RuAl$_3$ (space group Pm$\bar{3}$n) by r2SCAN meta-GGA => Poisson's ratio (Voigt–Reuss–Hill average) 0.252, polycrystalline P-wave velocity 7.339 km/s, S-wave velocity of the polycrystalline material 4.226 km/s, θ$_D$ from elastic constants 574.2 K
Y2ZrScSn4 (space group Cm) by r2SCAN meta-GGA => mean atomic volume 25.4 A^3/atom
Ti$_5$Pt$_3$ (space group P$\bar{4}$m2) by HSE06 hybrid DFT => computed E$_{gap}$ 0.00 eV
SrIrRh (space group Imma) by MACE-MPA-0 (machine-learned potential) => bulk modulus B$_0$ 125 GPa
Ti$_2$Ag$_3$ (space group C2/m) by HSE06 hybrid DFT => frequency of the lowest Γ-point optical mode (negative values denote imaginary frequencies) 103.5 cm^-1
zirconium dialuminide (space group P6/mmm), under uniaxial strain of -3% in the [1$\bar{1}$00] direction by vdW-DF3-opt2 => mean atomic volume 17.6 A^3/atom
Ti$_3$TaZn$_2$ (space group P$\bar{3}$m1) by r2SCAN meta-GGA => mean atomic volume 16.0 A^3/atom
Sn$_3$SeS$_5$ (space group P3m1) by evGW0@r2SCAN => computed direct band gap 2.392 eV
AsSe$_4$SF (space group P1) by r2SCAN+D3(BJ) => bulk modulus B$_0$ 13 GPa
Be2Zn2STe3 (space group Pmm2) by GLLB-SC => directional harmonic mean hole mass ⟨1/m$_h$*⟩⁻¹ 0.321 m0
LaNiGe (space group I4$_1$md), at the lattice parameters of LaIrGe by r2SCAN meta-GGA => bulk resistivity × MFP, c direction 36.06 10⁻¹⁶ Ω m²
Pb4S2SeTe (space group I-4m2) by AM05 (remark: doubtful: the gap is so narrow that the bands may be crossed or inverted) => computed E$_{gap}$ 0.06 eV
trigonal ScTlGeBr6 (space group P312), using the ScTlGeCl6 cell parameters by HSE06 hybrid DFT => computed E$_{gap}$ 3.04 eV
Mg$_2$H$_2$O$_3$ (space group P$\bar{3}$m1), under uniaxial strain of -3% in the [11$\bar{2}$0] direction by DFT-LDA => computed direct band gap 4.270 eV
Cs$_2$PbCl$_4$Br$_2$ (space group I4/mmm), at the lattice parameters of Cs$_2$GeCl$_4$Br$_2$ by r2SCAN meta-GGA (remark: without LO-TO splitting) => ω$_{max}$(Γ) 251 cm^-1
Ga$_2$AlAs$_3$ (space group I$\bar{4}$m2) by evGW0@r2SCAN => computed E$_{gap}$ 1.97 eV